Compound  Functional  Remark  Single-path rate of place exchange between adatom and surface atom at 25 °C [s⁻¹]  Single-path rate of place exchange between adatom and surface atom at 100 °C [s⁻¹]  Single-path rate of place exchange between adatom and surface atom at 250 °C [s⁻¹]  Single-path rate of place exchange between adatom and surface atom at 400 °C [s⁻¹]
single adatom of Ru on Cu(100) with one quarter of its top-layer sites taken by Ni  transition-state theory on RPBE with r2SCAN+rVV10's prefactor  not checked against measurements; the added element's arrangement is assumed; the prefactor is assumed, and may be tenfold off  110  14000  3.9e+06  8.6e+07
a single Cu adatom on Mo(110) with Ag in a quarter of its top layer  transition-state theory on RPBE with r2SCAN+rVV10's prefactor  not checked against measurements; the added element's arrangement is assumed; the prefactor is assumed, and may be tenfold off  57000  1.9e+06  1e+08  9.4e+08